Simulation summary

We ran MACE-MPA-0 (machine-learned potential) on AgNi$_{4}$Ir [P3m1, no. 156] and found that its bulk modulus K is 196 GPa.
When Cu$_{3}$Fe [I4/mmm, no. 139] is calculated with SevenNet-l3i5 (machine-learned potential), the bulk modulus K is 133 GPa.
We ran PET-OMat-S (machine-learned potential) on Nb$_{2}$TiC$_{2}$ [P4/mbm, no. 127] and found that its bulk modulus K is 236 GPa.
We ran SevenNet-l3i5 (machine-learned potential) on Ni$_{9}$PtFeMn [P4mm, no. 99] and found that its bulk modulus K is 199 GPa.